DFT results

At the r2SCAN+rVV10 with HSE06 band edges level, the cubic TiC(100)/cubic In2O3(100) interface (remark: this method failed a lab check: a barrier's change between two metals on one substrate) shows an electron barrier of -0.08 eV and a hole barrier of 2.69 eV.